TiFeCo2 [Fm-3m]; DFT-r2SCAN; highest spin magnetic moment among all atomic sites: 3.074 Bohr magnetons